According to r²SCAN, Y3Ru2Zn9 (Immm) has a shortest Zn–Zn distance of 2.52 angstrom, a shortest Ru–Zn bond length of 2.57 angstrom, a shortest Y–Ru bond length of 2.91 angstrom and a shortest Y–Zn bond length of 2.95 angstrom. According to r²SCAN, NS5Y6 (C2/m) has a CIE 1976 lightness of 80, a CIE 1976 a* coordinate of 1, a b* of 44 and a chroma (C*ab) of 44. According to r²SCAN, Fe3Ir (P4/mmm) has a Fermi-level DOS including spin-orbit effects of 0.34 per eV per atom and an atomisation energy per atom including spin-orbit effects of 5.19 eV per atom. At the r²SCAN level, BHf3Sn (Cmcm) shows a volume-normalized absorption cross section of a small nanosphere in water (400–700 nm) of 15 μm²/μm³ and a volume-normalized absorption cross section of a small nanosphere in water (700–1350 nm) of 6.5 μm²/μm³. According to r²SCAN, CSi2Sr2Tc2 (C2/m) has a 4d-projected local density of states at the Fermi level per eV per strontium atom of 0.39, a 4d-projected local density of states at the Fermi level per eV per technetium atom of 1.11, a 3p-projected local density of states at the Fermi level per eV per silicon atom of 0.25 and a 2p-projected local density of states at the Fermi level per eV per carbon atom of 0.13. At the r2SCAN+rVV10 level, C10H16N2O4 (P21) shows a bandgap pressure coefficient αP of -194 meV/GPa, a calculated volumetric deformation potential of the energy gap of 2.29 eV, a calculated direct-gap volume deformation potential aV of 1.75 eV and a modulus of hydrostatic compression of 11.8 GPa. At the r²SCAN level, CuTi2W (P4/mmm) shows a calculated band gap Eg of 0.00 eV. At the r2SCAN+rVV10 level, Se3V2 (C2/m) shows a b-axis electron effective mass of 1.0 m_e, an out-of-plane (⊥ ab) electron effective mass m* of 1.9 m_e and an electron effective mass along the a axis of 25 m_e. At the r²SCAN level, ClF4Pu2 (R-3m) shows a shortest Pu–F bond length of 2.40 angstrom and a shortest Cl–F bond length of 3.14 angstrom. At the r²SCAN level, Au2Ga3Y3 (Cmcm) shows a shortest Au–Ga bond length of 2.59 angstrom and a shortest Y–Ga bond length of 3.04 angstrom. According to r²SCAN, HfCuZn4 (P4/mmm) has a shortest Cu–Zn bond length of 2.54 angstrom, a shortest Zn–Zn distance of 2.62 angstrom and a shortest Hf–Zn bond length of 2.88 angstrom. At the r²SCAN level, CaNi6Ga4 (P-6m2) shows a shortest Ni–Ga bond length of 2.36 angstrom and a shortest Ca–Ga bond length of 3.00 angstrom. At the r2SCAN+U level, F5LaV (C2/c) shows an enthalpy of formation of -3.77 eV per atom. At the r²SCAN level, C4TaZr3 (Pm-3m) shows a free-carrier plasma energy without interband screening of 5.05 eV, a lowest plasmon frequency of 16.95 eV, an opaque-surface solar absorptance α_sol of 54 %, a T_lum (film thickness 10 nm) of 35 % and a mean ε2 over 800–2500 nm (interband only, no Drude term) of 8.1. At the r2SCAN+rVV10 level, Ag3TcBr7 (Cm) shows an energy above the ground-state hull of 76 meV per atom, a cohesive energy Ec of 2.84 eV per atom and a density ρ of 5.24 g/cm³. At the r2SCAN+rVV10 shifted to the HSE06 gap level, C4H5AgN4S2 (P-1) shows an E_onset (direct absorption, α = 1/μm) of 4.14 eV, a calculated absorption onset energy minus bandgap of 0.01 eV, an E_onset (direct absorption, α = 10/μm) of 4.18 eV, a 589 nm absorption coefficient due to k-conserving transitions of 0.00 per μm and a theoretical maximum power conversion efficiency of a 0.5 μm thick solar cell from direct absorption of 0.0 %.